According to r2SCAN+SOC, PdMoV [P4/nmm, #129] has a V/N of 15 Å³/atom.
According to DFT-PBEsol, the (001) surface of CaRhP [P213] (9.2 Å film) has an E_vac − E_F of 3.7 eV.
At the MACE-MPA-0 (machine-learned potential) level, a S substitutional on Se (S(Se)) in Cu8AgSe6 [R-3, #148] (substitution level 1/12) (remark: doubtful: the cells may differ in a second way, such as a distortion that only some of them made, so their differences needn't come from the stated change) shows a ΔE_sub of 0.0 eV.
At the EAM (force field) level, Ni2CuAl2 [P3m1] shows a B_0 of 100 GPa.